crystal	symmetry	system	functional	result
Ag1 Ni1 Sn1	P42/mmc, #131	-	r²SCAN	ρ_calc 8.705 g/cc; avg. NN distance r_NN 2.608 angstrom; a-axis length 4.362 angstrom; unit cell dimension c 5.719 angstrom; ⟨d_NN⟩ (Ag site, 10-fold coordination) 2.849 angstrom
Br1 Ca4 H1 N2	R-3m, #166	-	PBEsol	static k value 15
Zr3IrZnNiAl3	P-6	-	WC	density of states within about 0.2 eV of the Fermi energy 0.405 states/eV per atom
SrMg2Ti2O7	Imm2	-2% uniaxial strain along [100]	r²SCAN	lowest ω_opt(Γ) (< 0 if imaginary) 79.12 cm^-1; one-third of the trace of the high-frequency dielectric tensor 4.525; long-wavelength refractive index n_∞ averaged over polarisation directions 2.127
In2Se	P-3m1	-	HSE06	mean atomic volume 28 Å³ per atom
Al1 Au1 S2	P2/c, #13	uniaxial [001] strain of +0.75%	HSE06	calculated band gap 1.4 eV
Mo2 Sc1 Si2	P4/mbm, #127	cell parameters taken from ScNb2Si2	r2SCAN+SOC	calculated band gap 0.0 eV
Cr1 Mo2 W1	F-43m, #216	(001) biaxial strain, ε_∥ = -2.25%, ε_⊥ = 0	BEEF-vdW	strain energy 32.41 meV per atom; average in-plane stress (tensile positive) -15.81 GPa